Simulation summary

## GaGe2 (P42/ncm, tetragonal)
r2SCAN results
formation enthalpy: 0.2 eV per atom

## SBr2 (Fdd2, orthorhombic)
r2SCAN+rVV10 results
formation enthalpy: 0.1 eV per atom

## AlCr2SeCl7 (Cm, monoclinic)
r2SCAN+rVV10 results
formation enthalpy: -1.5 eV per atom

## SrIr2As2 (I4/mmm, tetragonal), spin polarization neglected
r2SCAN results
formation enthalpy: -0.7 eV per atom

## TcNiP (Pnma)
r2SCAN results
formation enthalpy: -0.5 eV per atom

## RbBiO2 (R-3m, rhombohedral)
r2SCAN results
formation enthalpy: -1.3 eV per atom

## U3Os3Sb4 (I-43d), no spin
r2SCAN+rVV10 results
formation enthalpy: -0.2 eV per atom

## KNaSn2Bi2 (P63mc, hexagonal), spin polarization neglected
r2SCAN results
formation enthalpy: -0.3 eV per atom

## CaRhP (I41md, tetragonal)
r2SCAN results
formation enthalpy: -1.1 eV per atom

## NaLaNb4O12 (I4/mmm, tetragonal)
r2SCAN results
formation enthalpy: -3.0 eV per atom

## Pt2HfSi (P63/mmc, hexagonal)
r2SCAN results
formation enthalpy: -1.0 eV per atom

## BeAl2TiO6 (P21, monoclinic)
r2SCAN results
formation enthalpy: -3.2 eV per atom

## NaPrTc2O6 (Pmn21, orthorhombic)
r2SCAN results
formation enthalpy: -2.3 eV per atom

## FeGeO3 (P1)
r2SCAN+U results
formation enthalpy: -1.8 eV per atom

## Cs3Fe4F12 (Cm, monoclinic)
r2SCAN+rVV10 results
formation enthalpy: -2.7 eV per atom

## Pd5PtCu2 (P4/nmm, tetragonal)
r2SCAN results
formation enthalpy: -0.1 eV per atom